First-principles data

formula	symmetry	case	theory	result
C15H17N3OS	P-1, triclinic	-	r2SCAN+rVV10	C 2p electron count per atom (filled states) 2.8; normalized first moment of the occupied C 2p projected density of states about the VBM -5.79 eV; H 1s electron count per atom (filled states) 0.7; normalized first moment of the occupied H 1s projected density of states about the VBM -6.12 eV; O 2p electron count per atom (filled states) 4.2; normalized first moment of the occupied O 2p projected density of states about the VBM -5.43 eV
TlAcBi2O6	R3	-	r2SCAN shifted to the HSE06 gap	direct absorption onset at α = 1 μm⁻¹ 3.31 eV; calculated absorption edge offset above Eg 0.04 eV; direct absorption onset at α = 10 μm⁻¹ 3.34 eV; α at 589 nm (direct transitions only) 0.00 per μm; ideal solar cell efficiency for a 0.5 μm thick absorber with direct absorption only 2.2 %
InZnPtPd	F-43m, cubic	-	DFT (r2SCAN)	average QTAIM atomic volume of Pd 17.1 Å³; average QTAIM atomic volume of Pt 20.6 Å³; average QTAIM atomic volume of Zn 11.6 Å³; average QTAIM atomic volume of In 14.3 Å³
ZrAuZn3	P21/m	-	DFT (r2SCAN)	second-order elastic constant C11 193 GPa; second-order elastic constant C12 88.8 GPa; second-order elastic constant C13 95.1 GPa; second-order elastic constant C22 199 GPa; second-order elastic constant C23 110 GPa; second-order elastic constant C33 141 GPa
BaCa5Au6	P2/m	-	DFT (r2SCAN)	compression modulus 50 GPa
CrPdAs	P-62m	-	DFT (r2SCAN)	real part of the dielectric constant at a wavelength of 633 nm 6.7; imaginary permittivity ε″ at 633 nm 20
RhMnAs2	P-3m1, trigonal	-	DFT (r2SCAN)	main component Vzz of the EFG tensor at Mn -3.95 ×10²¹ V/m²; EFG asymmetry parameter η at the Mn site 0.01; magnitude of CQ(Mn) 31.6 MHz; highest pure quadrupole resonance frequency of manganese 9.47 MHz; main component Vzz of the EFG tensor at Rh 2.16 ×10²¹ V/m²; EFG asymmetry parameter η at the Rh site 0.01
ordered PdIn0.75Ga0.25	P4/mmm, tetragonal	-	DFT (r2SCAN)	CIE L* 75; CIELAB a* 2; b* (CIELAB color) 5; chroma C* 5
In2ZnAg9	P4/mmm, tetragonal	-	DFT (r2SCAN)	cell volume per atom 18 Å3/atom
Au5Cu	Cmmm, orthorhombic	-	DFT (r2SCAN)	ΔHf 0.0 eV/atom
KHg2InSe4	I222	-	r2SCAN+rVV10	average QTAIM atomic volume of K 22.5 Å³; average QTAIM atomic volume of Hg 26.9 Å³; average QTAIM atomic volume of In 20.0 Å³; average QTAIM atomic volume of Se 35.4 Å³
Pt4Pd4Mo	I4/mmm, tetragonal	-	DFT (r2SCAN)	average QTAIM atomic volume of Mo 12.4 Å³; average QTAIM atomic volume of Pd 14.1 Å³; average QTAIM atomic volume of Pt 16.5 Å³
CdNa2Si2S6	Cc, monoclinic	-	r2SCAN shifted to the HSE06 gap	refractive index n at 23° from [100] (λ = 589 nm) 2.15; refractive index at 589 nm for light polarized along b 2.17; index of refraction at 589 nm for light polarized 32° from the c-axis 2.17
C16H14ClNO3S	P1, triclinic	-	r2SCAN+rVV10	magnitude of CQ(S) 27.6 MHz; highest pure quadrupole resonance frequency of sulfur 15.1 MHz; main component Vzz of the EFG tensor at Cl 34.6 ×10²¹ V/m²; EFG asymmetry parameter η at the Cl site 0.10; magnitude of CQ(Cl) 68.4 MHz; highest pure quadrupole resonance frequency of chlorine 34.2 MHz
Pd9Sc2La	P4/mmm, tetragonal	-	DFT (r2SCAN)	Drude plasma energy ħΩ_p 3.87 eV; vF,rms 4.90 ×10⁵ m/s; electrical resistivity times electron MFP 18.4 ×10⁻¹⁶ Ω m²; lowest plasma frequency ωp 3.29 eV; maximum Drude plasma frequency 4.13 eV; ρ0λ along the best axis 16.8 ×10⁻¹⁶ Ω m²
CuNi3La4	Pmm2, orthorhombic	-	DFT (r2SCAN)	DOS at the Fermi level 0.90 per eV per atom
SnSc6Si2Se3	C2/m, monoclinic	-	DFT (r2SCAN)	ΔHf -1.3 eV/atom
TlGeF3	P21/m, monoclinic	-	r2SCAN+rVV10	Ge 4p electron count per atom (filled states) 1.1; normalized first moment of the occupied Ge 4p projected density of states about the VBM -3.68 eV; F 2p electron count per atom (filled states) 5.6; normalized first moment of the occupied F 2p projected density of states about the VBM -4.34 eV
EuBaF5	C2/c, monoclinic	-	DFT (r2SCAN)	calculated smallest valence-to-conduction band separation at the same k-point 1.02 eV
Pt5Rh6Ru	Immm, orthorhombic	-	DFT (r2SCAN)	ΔHf 0.0 eV/atom
Ni2Se2BrCl	Pmm2, orthorhombic	-	r2SCAN+rVV10	DOS at the Fermi level 0.35 per eV per atom
Al4Mn	Cm, monoclinic	-	DFT (r2SCAN)	Mn 3d projected DOS at the Fermi level (states/eV per Mn atom) 0.55; Al 3p projected DOS at the Fermi level (states/eV per Al atom) 0.13
CsCl-type RuTa	-	-	DFT (r2SCAN)	ΔHf -0.3 eV/atom
Rb2PoCl4	I4/mmm, tetragonal	-	r2SCAN+rVV10	splitting of the top two valence bands 1.99 eV
C16H13Cl2FN2OS	P-1, triclinic	-	r2SCAN+rVV10 shifted to the HSE06 gap	direct absorption onset at α = 1 μm⁻¹ 3.32 eV; calculated absorption edge offset above Eg 0.03 eV; direct absorption onset at α = 10 μm⁻¹ 3.32 eV; α at 589 nm (direct transitions only) 0.00 per μm; ideal solar cell efficiency for a 0.5 μm thick absorber with direct absorption only 2.2 %
AlPd6Sc	P4/mmm, tetragonal	-	DFT (r2SCAN)	second-order elastic constant C11 208 GPa; second-order elastic constant C12 148 GPa; second-order elastic constant C13 152 GPa; second-order elastic constant C33 207 GPa; second-order elastic constant C44 90.6 GPa; second-order elastic constant C66 83.3 GPa
SrHAsO4	P2/c	-	DFT (r2SCAN)	magnitude of CQ(H) 0.029 MHz; highest pure quadrupole resonance frequency of hydrogen 0.029 MHz; main component Vzz of the EFG tensor at As -10.3 ×10²¹ V/m²; EFG asymmetry parameter η at the As site 0.63; magnitude of CQ(As) 77.8 MHz; highest pure quadrupole resonance frequency of arsenic 41.4 MHz
K2PdCl4F2	I4/mmm	-	DFT (r2SCAN)	in-plane (ab) electron effective mass 0.64 m0; effective mass of electrons along the crystallographic c axis 8.8 m0
SrAs2O4	C2, monoclinic	-	r2SCAN+rVV10	ΔHf -2.0 eV/atom
GaIn5Ag6	Immm, orthorhombic	-	DFT (r2SCAN)	ΔHf 0.0 eV/atom
Co2RbCsBr8	P-1, triclinic	-	r2SCAN+U+rVV10	conduction-band effective mass 28.00 m0
Ir2Li6Ge	R-3m, rhombohedral	193Ir Mössbauer parameters	DFT (r2SCAN)	Ir IS vs. Ir metal 1.30 mm/s